r2SCAN+U+rVV10 run on CsCu3O2 (space group No. 166) finished: magnetic moment per atom = 0.0 Bohr magnetons per atom
r2SCAN run on Ti6RhGa (space group P4/mmm) finished: magnetic moment per atom = 0.0 Bohr magnetons per atom
r2SCAN run on CuSeO4 (space group P-1) finished: magnetic moment per atom = 0.0 Bohr magnetons per atom
r2SCAN run on AsBr3ClS4Sb3 (space group No. 1) finished: magnetic moment per atom = 0.0 Bohr magnetons per atom